When K2RbAuBr2 (Imm2) is calculated with LAK (remark: doubtful: it includes the strain energy of another functional's geometry), the energy of mixing ΔE_mix (reference states: Rb3AuBr2 and K3AuBr2, both in space group Immm) is 4.112 meV/atom.